Within r2SCAN+rVV10, harmonic, La4N3F (space group Cmmm) is found to have a lowest optical phonon at Γ (negative if imaginary) by r2SCAN of 91 cm⁻¹, a highest phonon at Γ without the LO shift by r2SCAN of 400 cm⁻¹, a lowest phonon among the waves that double the cell (negative if imaginary) by r2SCAN of 66 cm⁻¹, a most imaginary phonon (negative, or 0 if there is none) by r2SCAN of 0 cm⁻¹, a top of the phonon spectrum by r2SCAN of 410 cm⁻¹ and a mean phonon frequency by r2SCAN of 202 cm⁻¹.
Within r2SCAN, harmonic, monoclinic Zr4BN2 (space group C2/m) is found to have a lowest optical phonon at Γ (negative if imaginary) by r2SCAN of 143 cm⁻¹, a highest phonon at Γ without the LO shift by r2SCAN of 646 cm⁻¹, a lowest phonon among the waves that double the cell (negative if imaginary) by r2SCAN of 79 cm⁻¹, a most imaginary phonon (negative, or 0 if there is none) by r2SCAN of 0 cm⁻¹, a top of the phonon spectrum by r2SCAN of 646 cm⁻¹ and a mean phonon frequency by r2SCAN of 319 cm⁻¹.
kesterite Ag2ZnSiSe4 was studied in r2SCAN+rVV10, harmonic, where its lowest optical phonon at Γ (negative if imaginary) by r2SCAN equals 15 cm⁻¹, its highest phonon at Γ without the LO shift by r2SCAN equals 400 cm⁻¹, its lowest phonon among the waves that double the cell (negative if imaginary) by r2SCAN equals 22 cm⁻¹, its most imaginary phonon (negative, or 0 if there is none) by r2SCAN equals 0 cm⁻¹, its top of the phonon spectrum by r2SCAN equals 420 cm⁻¹ and its mean phonon frequency by r2SCAN equals 158 cm⁻¹.
Within r2SCAN, harmonic, tetragonal BaAu4Al4 (space group I4/m) is found to have a lowest optical phonon at Γ (negative if imaginary) by r2SCAN of 22 cm⁻¹, a highest phonon at Γ without the LO shift by r2SCAN of 368 cm⁻¹, a lowest phonon among the waves that double the cell (negative if imaginary) by r2SCAN of -9 cm⁻¹, a most imaginary phonon (negative, or 0 if there is none) by r2SCAN of -9 cm⁻¹ and a top of the phonon spectrum by r2SCAN of 371 cm⁻¹.
Within r2SCAN, harmonic, tetragonal BaZrN2 (space group P4/nmm) is found to have a lowest optical phonon at Γ (negative if imaginary) by r2SCAN of 78 cm⁻¹, a highest phonon at Γ without the LO shift by r2SCAN of 713 cm⁻¹, a lowest phonon among the waves that double the cell (negative if imaginary) by r2SCAN of 45 cm⁻¹, a most imaginary phonon (negative, or 0 if there is none) by r2SCAN of 0 cm⁻¹, a top of the phonon spectrum by r2SCAN of 746 cm⁻¹ and a mean phonon frequency by r2SCAN of 289 cm⁻¹.
Within r2SCAN, harmonic, tetragonal ZrPd2 (space group I4/mmm) is found to have a lowest optical phonon at Γ (negative if imaginary) by r2SCAN of 127 cm⁻¹, a highest phonon at Γ without the LO shift by r2SCAN of 179 cm⁻¹, a lowest phonon among the waves that double the cell (negative if imaginary) by r2SCAN of 20 cm⁻¹, a most imaginary phonon (negative, or 0 if there is none) by r2SCAN of 0 cm⁻¹, a top of the phonon spectrum by r2SCAN of 226 cm⁻¹ and a mean phonon frequency by r2SCAN of 128 cm⁻¹.
Sc2TiPt3 (space group P4/mmm) was studied in r2SCAN, harmonic, where its lowest optical phonon at Γ (negative if imaginary) by r2SCAN equals 45 cm⁻¹, its highest phonon at Γ without the LO shift by r2SCAN equals 259 cm⁻¹, its lowest phonon among the waves that double the cell (negative if imaginary) by r2SCAN equals -57 cm⁻¹, its most imaginary phonon (negative, or 0 if there is none) by r2SCAN equals -57 cm⁻¹ and its top of the phonon spectrum by r2SCAN equals 308 cm⁻¹.
Within r2SCAN+rVV10, harmonic, rhombohedral CdAlSbTe (space group R3m) is found to have a lowest optical phonon at Γ (negative if imaginary) by r2SCAN of 37 cm⁻¹, a highest phonon at Γ without the LO shift by r2SCAN of 305 cm⁻¹, a lowest phonon among the waves that double the cell (negative if imaginary) by r2SCAN of 27 cm⁻¹, a most imaginary phonon (negative, or 0 if there is none) by r2SCAN of 0 cm⁻¹, a top of the phonon spectrum by r2SCAN of 322 cm⁻¹ and a mean phonon frequency by r2SCAN of 149 cm⁻¹.
hexagonal AcNi2 (space group P6/mmm) was studied in r2SCAN, harmonic, where its lowest optical phonon at Γ (negative if imaginary) by r2SCAN equals 95 cm⁻¹, its highest phonon at Γ without the LO shift by r2SCAN equals 224 cm⁻¹, its lowest phonon among the waves that double the cell (negative if imaginary) by r2SCAN equals 56 cm⁻¹, its most imaginary phonon (negative, or 0 if there is none) by r2SCAN equals 0 cm⁻¹, its top of the phonon spectrum by r2SCAN equals 226 cm⁻¹ and its mean phonon frequency by r2SCAN equals 122 cm⁻¹.
monoclinic Sc2Ti2O7 (space group C2/m) was studied in r2SCAN, harmonic, where its lowest optical phonon at Γ (negative if imaginary) by r2SCAN equals 103 cm⁻¹, its highest phonon at Γ without the LO shift by r2SCAN equals 886 cm⁻¹, its lowest phonon among the waves that double the cell (negative if imaginary) by r2SCAN equals 75 cm⁻¹, its most imaginary phonon (negative, or 0 if there is none) by r2SCAN equals 0 cm⁻¹, its top of the phonon spectrum by r2SCAN equals 995 cm⁻¹ and its mean phonon frequency by r2SCAN equals 387 cm⁻¹.
tetragonal La4ThN5 (space group I4/m) was studied in r2SCAN, harmonic, where its lowest optical phonon at Γ (negative if imaginary) by r2SCAN equals 92 cm⁻¹, its highest phonon at Γ without the LO shift by r2SCAN equals 416 cm⁻¹, its lowest phonon among the waves that double the cell (negative if imaginary) by r2SCAN equals 61 cm⁻¹, its most imaginary phonon (negative, or 0 if there is none) by r2SCAN equals 0 cm⁻¹, its top of the phonon spectrum by r2SCAN equals 472 cm⁻¹ and its mean phonon frequency by r2SCAN equals 204 cm⁻¹.
rhombohedral BaAl2O(BO3)2 (space group R32) was studied in r2SCAN, harmonic, where its lowest optical phonon at Γ (negative if imaginary) by r2SCAN equals 40 cm⁻¹, its highest phonon at Γ without the LO shift by r2SCAN equals 1294 cm⁻¹, its lowest phonon among the waves that double the cell (negative if imaginary) by r2SCAN equals 15 cm⁻¹, its most imaginary phonon (negative, or 0 if there is none) by r2SCAN equals 0 cm⁻¹, its top of the phonon spectrum by r2SCAN equals 1408 cm⁻¹ and its mean phonon frequency by r2SCAN equals 531 cm⁻¹.
orthorhombic BaCuScS3 (space group Cmcm) was studied in r2SCAN, harmonic, where its lowest optical phonon at Γ (negative if imaginary) by r2SCAN equals 65 cm⁻¹, its highest phonon at Γ without the LO shift by r2SCAN equals 316 cm⁻¹, its lowest phonon among the waves that double the cell (negative if imaginary) by r2SCAN equals 41 cm⁻¹, its most imaginary phonon (negative, or 0 if there is none) by r2SCAN equals 0 cm⁻¹, its top of the phonon spectrum by r2SCAN equals 348 cm⁻¹ and its mean phonon frequency by r2SCAN equals 186 cm⁻¹.
tetragonal NaTaN2 (space group I-42d) was studied in r2SCAN, harmonic, where its lowest optical phonon at Γ (negative if imaginary) by r2SCAN equals 135 cm⁻¹, its highest phonon at Γ without the LO shift by r2SCAN equals 984 cm⁻¹, its lowest phonon among the waves that double the cell (negative if imaginary) by r2SCAN equals 49 cm⁻¹, its most imaginary phonon (negative, or 0 if there is none) by r2SCAN equals 0 cm⁻¹, its top of the phonon spectrum by r2SCAN equals 984 cm⁻¹ and its mean phonon frequency by r2SCAN equals 353 cm⁻¹.
Ba2HfTiO6 (space group Fm-3m) was studied in r2SCAN, harmonic, where its lowest optical phonon at Γ (negative if imaginary) by r2SCAN equals 123 cm⁻¹, its highest phonon at Γ without the LO shift by r2SCAN equals 786 cm⁻¹, its lowest phonon among the waves that double the cell (negative if imaginary) by r2SCAN equals 90 cm⁻¹, its most imaginary phonon (negative, or 0 if there is none) by r2SCAN equals 0 cm⁻¹, its top of the phonon spectrum by r2SCAN equals 786 cm⁻¹ and its mean phonon frequency by r2SCAN equals 296 cm⁻¹.
Sb14Te13S8 (space group R-3) was studied in r2SCAN+rVV10, harmonic, where its lowest optical phonon at Γ (negative if imaginary) by r2SCAN equals 16 cm⁻¹, its highest phonon at Γ without the LO shift by r2SCAN equals 241 cm⁻¹ and its top of the phonon spectrum by r2SCAN equals 241 cm⁻¹.